Simulation summary

ZrSnSSe$_3$ [Cm]
functional: PBE+D3(BJ)
density of states within about 0.2 eV of the Fermi energy: 0.217 states/eV per atom

Pd, (111) film, about 11 Å thick
functional: GGA-PBEsol
density of states within about 0.2 eV of the Fermi energy: 2.214 states/eV per atom

HfTiSi$_4$ (hafnium titanium silicide) [F222]
functional: GGA-PBEsol
density of states within about 0.2 eV of the Fermi energy: 0.352 states/eV per atom

intermetallic IrAl, thin (110)-oriented layer, roughly 11 Å in thickness, outermost Al sites occupied by Pt
functional: GGA-PBEsol
density of states within about 0.2 eV of the Fermi energy: 0.554 states/eV per atom

η2-AlCu [C2/m]
functional: r²SCAN
density of states within about 0.2 eV of the Fermi energy: 0.201 states/eV per atom

Nb [Im-3m], (111) surface, 4.7 Å film
functional: r²SCAN
density of states within about 0.2 eV of the Fermi energy: 0.834 states/eV per atom

HfTiN$_2$ (hafnium titanium nitride) [Pmmn]
functional: r²SCAN+D3(BJ)-ATM
density of states within about 0.2 eV of the Fermi energy: 0.320 states/eV per atom

1T-PtSe$_2$, two-dimensional (2D) nanosheet, 5 ML
functional: PBE+D3(BJ)
density of states within about 0.2 eV of the Fermi energy: 0.209 states/eV per atom